DFT results

Task: estimate the PBE result for Fe2Co7Ni (space group P3m1) ((0001) biaxial strain, ε = +3%).
Answer: density of states within about 0.2 eV of the Fermi energy 1.120 states/eV per atom, spin polarization around the Fermi energy -70.16 %, maximum local spin moment 2.514 μ_B, E_strain 23.42 meV/atom and mean in-plane normal stress in the tension-positive convention 10.27 GPa

Q: What does Stillinger-Weber (force field) give for Cd4SSe2Te (space group Pmm2)?
A: The GH is 28.55 GPa and the isotropic Young's modulus in the Voigt–Reuss–Hill (VRH) scheme is 72.20 GPa.